Computed values

Within DFT-PBE, rock salt YSb (at p = 4.5 GPa) is found to have a density of states within about 0.2 eV of the Fermi level of 0.145 states/eV per atom.

Within PW91, Au3Ga3Bi2 [Pmm2] is found to have a density of states within about 0.2 eV of the Fermi level of 0.442 states/eV per atom.

Ti₂PdPtSi₄ [Pm, #6] was studied in DFT-PBE (remark: doubtful), where its density of states within about 0.2 eV of the Fermi level equals 0.299 states/eV per atom.

Within DFT-PBEsol, IrPtSi₂ [Pmn2₁, #31] (-2.25% axial strain in the [010] direction) is found to have a density of states within about 0.2 eV of the Fermi level of 0.131 states/eV per atom, an energy relative to the unstrained cell of 9.309 meV/atom and a uniaxial stress, positive in tension of -9.346 GPa.